Computed values

[B3LYP-D4/C-PCM] first transition state in the aqueous oxidation of the Ge-Si bond of GeH2(SiH3)-SiH3 (a cluster model of SiGe) by H2O2, 3 further explicit waters, etchant at 1 mol/L, multistep oxidation; at this point: Si-O forms and 2 H transfers: Ge-Si distance (bond to the leaving group) = 2.412 Å, magnitude of the imaginary frequency = 322 cm-1
[B3LYP-D4/C-PCM] the transition state in the aqueous cleavage of the Ge-Si bond of GeH(SiH3)(OH)-SiH3 (a cluster model of SiGe) by water, 3 further explicit waters, in pure water, direct path with no adduct; at this point: Ge-O forms, Ge-Si breaks and H transfer: Ge-Si distance (bond to the leaving group) = 3.349 Å, magnitude of the imaginary frequency = 103 cm-1, Ge-O distance (forming bond) = 1.926 Å, angle between the forming bond and the bond to the leaving group = 71 degrees
[B3LYP-D4/C-PCM] TS1 (aqueous Ge–Si cleavage by HF2⁻, Ge(OH)2F-SiH3 cluster model of SiGe), 3 further explicit waters, etchant at 1 mol/L, associative path; at this point: Ge-F forms and H transfer: Ge-Si distance (bond to the leaving group) = 2.392 Å, magnitude of the imaginary frequency = 39 cm-1, Ge-F distance (forming bond) = 2.839 Å, angle between the forming bond and the bond to the leaving group = 74 degrees
[B3LYP-D4/C-PCM] intermediate in the aqueous oxidation of the Ge-Si bond of Ge(OH)2F-SiH3 (a cluster model of SiGe) by peracetic acid, 3 further explicit waters, etchant at 1 mol/L, multistep oxidation; at this point: adduct: Ge-Si distance (bond to the leaving group) = 2.401 Å